DFT results

We ran TASK on an O vacancy with added NH near the interface of amorphous HfO2 on amorphous In2O3 (2.4 Å into the amorphous In2O3 from interface 1) (remark: one site in one model; the glass itself may hold the carrier; the passivant doesn't stay bonded at the defect; includes a wider rearrangement of the stack; its depth differs with its charge; the same calculation in HSE06 missed its lab check) and found that its thermodynamic charge-state transition energy (+4/+3) measured from the valence band top of amorphous In2O3 is 0.67 eV, its thermodynamic charge-state transition energy (+3/+2) measured from the valence band top of amorphous In2O3 is 0.58 eV and its thermodynamic charge-state transition energy (+2/0) measured from the valence band top of amorphous In2O3 is 1.12 eV.